Formula	Symmetry	Case	Method	Defect formation energy [eV]
ordered In₀.₃₇₅Ga₀.₁₂₅Al₀.₅N	#156	neutral point defect Gaᵢ, supercell size: 48 atoms, reference: pure elements	PBEsol	5.0
Pt₄Pd₅In₄	#2	neutral point defect Pd_{Pt} (site 1 of 2), supercell size: 26 atoms, reference: pure elements	PET-OMAD-S (machine-learned potential)	-0.2